First-principles data

When 4H-SiC, doped with 10^18.7 cm⁻³ Al, grown at 1600 °C with anion share 0.7 is calculated with VASP (PBEsol) (remark: in holes, at the solubility limit), the log10 of the doping limit in cm⁻³ is 19.55.
We ran VASP (PBEsol with hybrid band edges) on WS2:Ta (N_Ta = 10^19.3 cm⁻³, T_growth = 900 °C, anion share = 0) (remark: in holes, at the solubility limit) and found that its log10 of the doping limit in cm⁻³ is 19.92.
We ran VASP (PBEsol) on SnSe containing 10^19.3 Tl atoms/cm³, grown at 300 °C and anion richness 1 (0 = anion-poor, 1 = anion-rich) (remark: in holes, at the solubility limit) and found that its log10 of the doping limit in cm⁻³ is 20.65.
When GaSb, doped with 10^20 cm⁻³ Zn, grown at 700 °C with anion share 0.75 and 10^−1 bar of hydrogen, annealed at 400 °C is calculated with VASP (PBEsol) (remark: in holes, at the solubility limit), the log10 of the doping limit in cm⁻³ is 20.75.